DFT results

According to r2SCAN, Zr₅TaRu₆ in Immm has an intensity reflection coefficient at 450 nm of 50 %, an intensity reflection coefficient at 550 nm of 50 %, an intensity reflection coefficient at 633 nm of 53 % and an intensity reflection coefficient at 650 nm of 53 %. At the r²SCAN+rVV10 level, K₂GaSbBr₆ in R3 shows an in-plane (ab) hole effective mass of 0.16 m_e and a hole effective mass along the c axis of 0.19 m_e. According to r2SCAN, TiNbRhAu in P4mm has a Fermi-level DOS including spin-orbit effects of 1.00 per eV per atom. According to r2SCAN, Zr₈C₃N₄ in C2/m has a mean Zr Bader volume of 13.1 Å³, a mean C Bader volume of 14.7 Å³ and a mean N Bader volume of 12.8 Å³.